* monoclinic Ca₆STeSe₄ in C2/m: DFT-r2SCAN (remark: doubtful) electron effective mass m* 0.40 m_0
* rhombohedral K₂HfI₆ in R3̄: r2SCAN+D3(BJ) (remark: doubtful) electron effective mass m* 1.31 m_0
* LiNbRhIn in F-43m: mBJ electron effective mass m* 0.27 m_0
* cubic BaRaZrSnO₆ in F4̄3m: DFT (LDA) electron effective mass m* 0.46 m_0
* Al6P5As in Pmm2: DFT-r2SCAN electron effective mass m* 0.31 m_0
* Al4Ga4P3As4Sb in Pm: DFT (LDA) electron effective mass m* 0.14 m_0
* orthorhombic In₆P₅As in Pmm2: LAK electron effective mass m* 0.10 m_0
* Ag2CdGeS2Te2 in C2: DFT (LDA) (remark: doubtful: the gap is so narrow that the bands may be inverted) electron effective mass m* 0.08 m_0
* orthorhombic CaZrO₃ in Cmcm: r2SCAN+D3(BJ) electron effective mass m* 0.80 m_0
* tetragonal CsK₃Te₂ in P4̄m2: DFT-PBEsol electron effective mass m* 0.30 m_0
* HfSn3S7Se in R3m: DFT-PBEsol electron effective mass m* 0.42 m_0
* rhombohedral BiAuTe₂ in R3̄m: LAK (remark: doubtful) electron effective mass m* 0.17 m_0
* Zr4Fe2Pt2Bi3Sb in C2: DFT-r2SCAN (remark: doubtful) electron effective mass m* 2.20 m_0
* trigonal Cd₅HgTe₆ in P31m: DFT-PBEsol electron effective mass m* 0.04 m_0
* rhombohedral BaSiF₆ in R3̄: DFT-HSE06 electron effective mass m* 0.56 m_0
* orthorhombic Lu₂InGaN₄ in Amm2: mBEEF electron effective mass m* 0.23 m_0